Computed values

An F atom (in F3S; bonded to S; F-S 1.55 Å; one of 2 alike) of reacted SF6 (split into F3S (on O) and 3 × F (on Mo)) on half-monolayer (2×1) phase of O in triply coordinated sites on Mo(110) (coverage 0.89 per nm²) was studied in r²SCAN on r²SCAN+rVV10 geometries (remark: other products may be lower), where its Q_Bader of F (ground state) equals -0.66 e, its Bader charge on core-ionised F, counting the hole's positive charge equals 0.00 e, its Bader electrons gained by the adsorbate upon core-hole creation (overestimates the charge transfer) equals 0.81 and its CLS_max − CLS_min for F 1s over like atoms (initial state) equals 0.05 eV.
Within one-shot HSE06 on r²SCAN+rVV10 orbitals and geometries, a polar o-phase (Pca21) Hf0.5Zr0.5O2 (111) film with 5 layers of metal ions and vacuum on both sides (polar axis c, Hf and Zr in alternate planes, with 6 H2O taken up on each face per 45 Å² cell) (remark: not checked against measurements; some molecules are loosely bound and turn easily; sensitive to the arrangement of H; the k-mesh can miss a band edge) is found to have a depth of the bulk conduction band minimum below the vacuum level of the positive polar face of 0.02 eV and an electron affinity E_vac − EC (bulk EC, surface with negative bound polarization charge) of 2.77 eV.
gaseous C5Me5H (name: pentamethylcyclopentadiene) was studied in binary-encounter-Bethe (BEB) theory on Hartree-Fock orbitals with an ωB97M-V threshold (remark: not checked against measurements), where its Maxwellian EII rate coefficient at kT_e = 2 eV equals 1e-15 m³/s, its Maxwellian EII rate coefficient at kT_e = 3 eV equals 5.9e-15 m³/s, its Maxwellian EII rate coefficient at kT_e = 5 eV equals 3.3e-14 m³/s and its Maxwellian EII rate coefficient at kT_e = 10 eV equals 1.7e-13 m³/s.
Within harmonic transition-state theory on r²SCAN+rVV10//rev-vdW-DF2, the surface reaction SiH2(CH3)2_ads → SiH2CH3_ads + CH3_ads over Cu(111) (remark: the same calculation in rev-vdW-DF2 missed its lab check on barriers; only an estimate, as no saddle converged) is found to have a log10 of the forward rate coefficient in s⁻¹ at 200 °C of 2.2, a log10 of the forward rate coefficient in s⁻¹ at 300 °C of 4.0, a log10 of the forward rate coefficient in s⁻¹ at 400 °C of 5.3, a log10 of the site-normalized backward rate constant in s⁻¹ at unit coverages, 300 °C of 6.9 and a log10 of the reactive uptake coefficient per gas-surface collision at T = 300 °C of -4.6.